[HSE06] BaAu₁₁Zn [P1̄], v_Au⁰ (next to 11 Au, 1 Ba and 1 Zn), vs. pure elements, 26 atoms/cell (remark: doubtful: it includes the strain energy of another functional's geometry): E_f = 0.33 eV
[PBEsol] TiNbGe [P4/nmm]: average DOS within approximately ±0.4 eV of the Fermi level = 0.662 states/eV per atom